[HSE06+SOC] tetragonal perovskite NO₂SrTa: undoped Seebeck coefficient at 900 K = -78 μV/K